DFT results

At the PET-OMat-S (machine-learned potential) level, tetragonal NbZrHfN₃ [I4mm, no. 107] shows an elastic constant C44 of 80.72 GPa. At the PET-MAD-S 1.6 (machine-learned potential) level, hexagonal WTa₂N₃ [P6̄2m, no. 189] shows an elastic constant C44 of 174.4 GPa. At the MACE-MPA-0 (machine-learned potential) level, tetragonal Pt₄Ir [I4/m, no. 87] shows an elastic constant C44 of 94.27 GPa. At the EAM (force field) level, trigonal AlCuAg₂ [P3m1, no. 156] shows an elastic constant C44 of 28.21 GPa. According to PET-OMAD-S (machine-learned potential), hexagonal Ta₃WV₂C₆ [P6̄, no. 174] has an elastic constant C44 of 128.8 GPa, a highest zone-centre vibration of the computed cell of 800.5 cm⁻¹, a Poisson's ratio (Hill average) of 0.301, a longitudinal speed of sound in a polycrystal of 6.165 km/s, a transverse speed of sound in a polycrystal of 3.286 km/s and an elastic Debye temperature of 493.5 K. At the SevenNet-0 (machine-learned potential) level, trigonal Zn₅CdS₅O [P3m1, no. 156] shows an elastic constant C44 of 22.01 GPa, a Poisson's ratio (Hill average) of 0.349, a longitudinal speed of sound in a polycrystal of 4.751 km/s, a transverse speed of sound in a polycrystal of 2.289 km/s and an elastic Debye temperature of 283.4 K. At the MACE-MPA-0 (machine-learned potential) level, rhombohedral Nb₂LiNaO₆ [R3, no. 146] shows an elastic constant C44 of 17.20 GPa, a Poisson's ratio (Hill average) of 0.294, a longitudinal speed of sound in a polycrystal of 5.215 km/s, a transverse speed of sound in a polycrystal of 2.815 km/s and an elastic Debye temperature of 402.0 K. According to MACE-MPA-0+D3(BJ) (machine-learned potential), rhombohedral Ga₄InP₃As₂ [R3m, no. 160] has an elastic constant C44 of 30.21 GPa. According to revPBE, trigonal AlGaInAs₃ [P3m1, no. 156] (remark: doubtful) has an elastic constant C44 of 28.15 GPa, a Poisson's ratio (Hill average) of 0.260, a Vickers hardness (empirical estimate) of 4.622 GPa, a longitudinal speed of sound in a polycrystal of 4.557 km/s, a transverse speed of sound in a polycrystal of 2.596 km/s and an elastic Debye temperature of 287.8 K. According to RPBE, trigonal SnCdSrH₂ [P3m1, no. 156] (remark: doubtful) has an elastic constant C44 of 21.37 GPa, a Poisson's ratio (Hill average) of 0.236, a longitudinal speed of sound in a polycrystal of 3.346 km/s, a transverse speed of sound in a polycrystal of 1.967 km/s and an elastic Debye temperature of 236.2 K. At the PET-OMat-S (machine-learned potential) level, rhombohedral AlGa₄P₂As₃ [R3m, no. 160] shows an elastic constant C44 of 37.26 GPa, a Poisson's ratio (Hill average) of 0.239, a Vickers hardness (empirical estimate) of 6.340 GPa, a longitudinal speed of sound in a polycrystal of 5.301 km/s, a transverse speed of sound in a polycrystal of 3.103 km/s and an elastic Debye temperature of 362.5 K. According to EAM (force field), tetragonal Fe₂MoTi [P4/mmm, no. 123] has an elastic constant C44 of 96.76 GPa, a Poisson's ratio (Hill average) of 0.302, a longitudinal speed of sound in a polycrystal of 5.888 km/s, a transverse speed of sound in a polycrystal of 3.134 km/s and an elastic Debye temperature of 434.8 K. At the PBEsol level, In2CS [P3m1] (remark: doubtful) shows an elastic constant C44 of 19.78 GPa, a Poisson's ratio (Hill average) of 0.314, a longitudinal speed of sound in a polycrystal of 4.568 km/s, a transverse speed of sound in a polycrystal of 2.377 km/s and an elastic Debye temperature of 289.0 K. According to PET-OMAD-S (machine-learned potential), Ga2CS [R3m] has an elastic constant C44 of 39.83 GPa, a Poisson's ratio (Hill average) of 0.241, a longitudinal speed of sound in a polycrystal of 5.888 km/s, a transverse speed of sound in a polycrystal of 3.440 km/s and an elastic Debye temperature of 452.8 K. At the PET-OMAD-S (machine-learned potential) level, rhombohedral ZnGeCSe [R3m, no. 160] shows an elastic constant C44 of 44.07 GPa. At the PET-OMat-S+D3(BJ) (machine-learned potential) level, GeSSe [P3m1] shows an elastic constant C44 of 7.35 GPa and a Poisson's ratio (Hill average) of 0.299. At the MACE-MPA-0 (machine-learned potential) level, HfSnSiGeO8 [I-4m2] shows an elastic constant C44 of 60.72 GPa, a highest zone-centre vibration of the computed cell of 939.1 cm⁻¹, an energy of mixing from HfSnSi2O8 and HfSnGe2O8 in the I-4m2 structure of -5.298 meV/atom, a Poisson's ratio (Hill average) of 0.330, a longitudinal speed of sound in a polycrystal of 6.847 km/s and a transverse speed of sound in a polycrystal of 3.446 km/s. At the PET-OMAD-S (machine-learned potential) level, hexagonal ZnMgSe₂ [P6₃mc, no. 186] shows an elastic constant C44 of 14.68 GPa. According to SevenNet-l3i5 (machine-learned potential), rhombohedral Sn₂ZnMgO₆ [R3, no. 146] has an elastic constant C44 of 41.82 GPa, a highest zone-centre vibration of the computed cell of 596.9 cm⁻¹, a Poisson's ratio (Hill average) of 0.323, a longitudinal speed of sound in a polycrystal of 6.039 km/s, a transverse speed of sound in a polycrystal of 3.085 km/s and an elastic Debye temperature of 451.6 K. According to PET-MAD-S 1.6 (machine-learned potential), hexagonal Ge₃Sn₃N₈ [P6̄, no. 174] has an elastic constant C44 of 46.79 GPa and a highest zone-centre vibration of the computed cell of 852.0 cm⁻¹. According to PET-OMAD-S (machine-learned potential), Hf3CN2 [P-3m1] has an elastic constant C44 of 193.8 GPa and a Poisson's ratio (Hill average) of 0.231. At the PBE level, rhombohedral digallium trisulfide [R3̄c, no. 167] shows an elastic constant C44 of 16.84 GPa, a Poisson's ratio (Hill average) of 0.355, a longitudinal speed of sound in a polycrystal of 5.348 km/s, a transverse speed of sound in a polycrystal of 2.534 km/s and an elastic Debye temperature of 319.6 K. According to MACE-MPA-0 (machine-learned potential), bct Si [I4/mmm] has an elastic constant C44 of 33.17 GPa. According to MACE-MPA-0 (machine-learned potential), tetragonal Mn₇VN₂ [P4/mmm, no. 123] has an elastic constant C44 of 78.73 GPa. At the PET-OMat-S (machine-learned potential) level, HfMoC [P3m1] shows an elastic constant C44 of 66.92 GPa. According to PET-MAD-S 1.6 (machine-learned potential), tetragonal Ru₂TaTi [P4/mmm, no. 123] has an elastic constant C44 of 85.30 GPa, a Poisson's ratio (Hill average) of 0.294, a longitudinal speed of sound in a polycrystal of 4.744 km/s, a transverse speed of sound in a polycrystal of 2.562 km/s and an elastic Debye temperature of 343.3 K. At the MACE-MPA-0+D3(BJ) (machine-learned potential) level, trigonal Ti₂ZrSr₃O₉ [P3̄m1, no. 164] shows an elastic constant C44 of 108.8 GPa, a highest zone-centre vibration of the computed cell of 842.8 cm⁻¹, a Poisson's ratio (Hill average) of 0.253, a longitudinal speed of sound in a polycrystal of 7.695 km/s, a transverse speed of sound in a polycrystal of 4.427 km/s and an elastic Debye temperature of 625.5 K. At the MACE-MPA-0 (machine-learned potential) level, trigonal HfTi₂CN₂ [P3m1, no. 156] shows an elastic constant C44 of 185.3 GPa and a Poisson's ratio (Hill average) of 0.238. At the PET-OMAD-S+D3(BJ) (machine-learned potential) level, InGaS2 [R3m] shows an elastic constant C44 of 11.48 GPa and a Poisson's ratio (Hill average) of 0.295. According to PET-OMat-S (machine-learned potential), hexagonal AlCdTi₄C₂ [P6̄m2, no. 187] has an elastic constant C44 of 54.25 GPa. According to PBEsol, tetragonal In₅As₄Sb [I4̄m2, no. 119] (remark: doubtful) has an elastic constant C44 of 31.59 GPa, a Poisson's ratio (Hill average) of 0.303, a Vickers hardness (empirical estimate) of 3.600 GPa, a longitudinal speed of sound in a polycrystal of 3.878 km/s, a transverse speed of sound in a polycrystal of 2.062 km/s and an elastic Debye temperature of 222.1 K. According to SevenNet-0 (machine-learned potential), tetragonal molybdic anhydride [P4/nmm, no. 129] has an elastic constant C44 of 32.54 GPa, a Poisson's ratio (Hill average) of 0.231, a longitudinal speed of sound in a polycrystal of 6.271 km/s, a transverse speed of sound in a polycrystal of 3.707 km/s and an elastic Debye temperature of 497.6 K. Experimentally, MoO3 (Pnma) has a Debye temperature of 340 K (calorimetric, specific heat).